Formula & Space group & Case & Method & Remark & Result \\
\hline
AgCdInSe$_{3}$(0 1 0) slab & Cm, monoclinic & 8.5 Å slab & PBEsol & - & computed direct gap E$_{g}$,dir 1.088 eV \\
CrPd$_{5}$Au$_{6}$(0 0 1) slab & Immm, orthorhombic & 17.9 Å slab & r2SCAN & not the ground state & work function φ 5.18 eV \\
Mg$_{3}$Be$_{3}$NiO$_{8}$ & C2/m, monoclinic & - & PBEsol+U & - & volume per atom 8.1 Å³/atom \\
MgS(1 0 0) slab & P4$_{2}$/mnm, tetragonal & 10.2 Å slab & HSE06 & - & conduction band minimum below the vacuum level 2.76 eV \\